Computed values

We ran HSE06 on niobium iron cobalt silicide (Nb8FeCo7Si8) (P-4m2) (two widely spaced dopants) and found that its calculated HOMO-LUMO gap is 0.000 eV, its total spin magnetic moment of the cell is 2 Bohr magnetons and its highest spin moment of any atom is 1.662 Bohr magnetons.